Calculated properties

BaBeFO₄P (space group Cc, #9), at 300 kelvin; DFT-r2SCAN; κL along a 1.8 W/m-K; κL,b 1.7 W/m-K; κL,c 2.6 W/m-K
MnRuO4 (space group I41md), at 600 K; r²SCAN+U; phonon thermal conductivity 12 W/m-K; lattice contribution to thermal conductivity in the isotopically pure limit 13 W/m-K; κ_lat (grain size 100 nm) 8.9 W/m-K; thermal diffusivity of the lattice 3.3 mm²/s; volumetric heat capacity at constant volume 3.77 MJ/(m³ K); heat-capacity-weighted anharmonic linewidth (% of frequency) 1.8
Cl₄MgNa₂ (space group Pbam, #55), at 300 kelvin; DFT-r2SCAN; phonon thermal conductivity 1.3 W/m-K; lattice contribution to thermal conductivity in the isotopically pure limit 1.3 W/m-K; κ_lat (grain size 100 nm) 1.2 W/m-K; thermal diffusivity of the lattice 0.76 mm²/s; volumetric heat capacity at constant volume 1.76 MJ/(m³ K); heat-capacity-weighted anharmonic linewidth (% of frequency) 6.1
olivine-type GeNaO₄Sm, at 600 kelvin; DFT-r2SCAN; phonon thermal conductivity 1.9 W/m-K; lattice contribution to thermal conductivity in the isotopically pure limit 1.9 W/m-K; κ_lat (grain size 100 nm) 1.6 W/m-K; thermal diffusivity of the lattice 0.72 mm²/s; volumetric heat capacity at constant volume 2.66 MJ/(m³ K); heat-capacity-weighted anharmonic linewidth (% of frequency) 5.4